First-principles data

Formula; Space group; System; Method; Remark; Result; experimental value
ZnAlGaSe3Te; P1, triclinic; -; r²SCAN; -; "a 5.686 Å; unit cell dimension b 5.711 Å; lattice parameter c 6.802 Å; density 4.818 g/cc; ⟨d_NN⟩ 2.450 Å"; -
Ta2Si; P-3m1, trigonal; biaxially strained by -1% in the (10-10) plane; HISS; without LO-TO splitting; highest optical phonon frequency at Γ 458 cm-1; -
Y3Fe2Zn; P4/mmm; -; GGA-PBEsol; -; total magnetic moment per atom 0.42 Bohr magnetons per atom; -
Cu3VSe3Te; R3m; -; r²SCAN; -; m_h* (harmonic average over directions) 0.520 m_e; -
Y2Sc2AlN5; R3m; -; HSE; -; min. optical phonon freq. at Γ (imag. as negative) 104.7 cm-1; -
KNaRb2Se2; P4mm, tetragonal; -; GGA-PBEsol; -; formation enthalpy -0.90 eV atom⁻¹; -
Rb2PdF5; P4/mmm, tetragonal; -; MS0; -; density of states N(E) averaged over approximately E_F ± 0.2 eV 0.066 states/eV per atom; -
NiRh2Al3; P-3m1, trigonal; -; r²SCAN; -; ρλ along the c-axis 9.532 10⁻¹⁶ Ω m²; -
BaFeRhP2; I-4m2, tetragonal; ε = +1% along [001], all other strain components zero; HSE; -; "density of states N(E) averaged over approximately E_F ± 0.2 eV 0.252 states/eV per atom; E_strain 0.759 meV atom⁻¹; uniaxial stress σ (positive in tension) 1.283 GPa"; -
SrLa2ZrO6; R3, rhombohedral; -; GGA-PBEsol; -; electron effective mass m* 0.63 m_e; -
LaAgGa2Al; Imm2, orthorhombic; -; HISS+SOC; -; density of states N(E) averaged over approximately E_F ± 0.2 eV 0.213 states/eV per atom; -
Cu2Al3; P-3m1, trigonal; -; PET-OMat-S (machine-learned potential); -; atomic volume 14.9 Å^3/atom; -
Mg2NiN2; C2/m, monoclinic; biaxially strained by +3% in the (001) plane; PBEsol+DMFT; -; calculated band gap 0.00 eV; -
Y2In2S; R-3m; +2% biaxial strain in the (0001) plane; GGA-PBEsol; without LO-TO splitting; highest optical phonon frequency at Γ 320 cm-1; -
GaAl5P6; P-4m2, tetragonal; -; r²SCAN; -; "average lattice thermal conductivity at room temperature 51.94 W m⁻¹ K⁻¹; lattice thermal conductivity perpendicular to the c axis at room temperature 60.66 W m⁻¹ K⁻¹; c-axis phonon thermal conductivity κ_ph at room temperature 34.52 W m⁻¹ K⁻¹; average lattice thermal conductivity of the isotopically pure crystal at room temperature 52.61 W m⁻¹ K⁻¹"; -
YScIn2N4; P4mm, tetragonal; -; HISS; -; calculated band gap 2.11 eV; -
YSc3C2; R-3m, rhombohedral; -; HSE; -; "density of states N(E) averaged over approximately E_F ± 0.4 eV 0.419 states/eV per atom; Voigt–Reuss–Hill shear modulus 52.25 GPa; polycrystalline Young's modulus (Hill) 129.8 GPa; elastic stiffness coefficient c11 214.8 GPa; elastic stiffness coefficient c12 52.60 GPa; elastic stiffness coefficient c13 26.38 GPa"; -
MgMo2Si2; P4/mbm; -; HSE; -; density of states N(E) averaged over approximately E_F ± 0.2 eV 0.059 states/eV per atom; -
Na3AgCl3Br; Pm-3m, cubic; -; r2SCAN+D3(BJ); -; atomic volume 22.2 Å^3/atom; -
Na2YCuI5Br; P1; -; PET-OMat-S (machine-learned potential); -; min. optical phonon freq. at Γ (imag. as negative) 27.97 cm-1; -
Ge3Se; Cmcm, orthorhombic; -; WC; doubtful: it includes the strain energy of another functional's geometry; formation enthalpy 0.14 eV atom⁻¹; -
LiTlZrF6; P312, trigonal; -; GGA-PBEsol; -; "min. optical phonon freq. at Γ (imag. as negative) 48.11 cm-1; direction-averaged optical dielectric constant 2.392; orientationally averaged refractive index in the long-wavelength limit 1.546; extraordinary minus ordinary refractive index 0.026"; -
FeSi-type CrSi; -; -; GGA-PBEsol; -; formation enthalpy -0.37 eV atom⁻¹; formation enthalpy = -53.3 kJ/mol (298 K, Knudsen effusion mass spectrometry)
Zn2Ge2P3Sb; C2, monoclinic; -; GGA-PBEsol; -; "m_h* (harmonic average over directions) 0.153 m_e; Voigt–Reuss–Hill shear modulus 43.59 GPa; polycrystalline Young's modulus (Hill) 109.1 GPa; VRH Poisson's ratio 0.251; polycrystalline P-wave velocity 5.267 km s⁻¹"; -